Compound & Symmetry & System & measured & Theory & Remark & Ionization energy [eV] \\
\hline
wurtzite InAs & P63mc & (10-10) surface, 11.2 Å film & InAs (F-43m): ionisation energy = 5.31 eV (photothreshold) & r²SCAN & - & 5.10 \\
AsIn$_{5}$P$_{2}$Sb$_{2}$(11-20) slab & No. 160 & 6.5 Å thick & - & GGA-PBEsol & - & 4.91 \\
Bi$_{2}$S$_{3}$Sb$_{2}$SeTe$_{2}$ & No. 8 & two-dimensional (2D) nanosheet, 1 layer thick & - & HSE06@PBE & doubtful & 5.35 \\
Mg$_{3}$O$_{4}$Zn(11-20) slab & No. 166 & 7.5 Å thick & - & LDA & - & 4.89 \\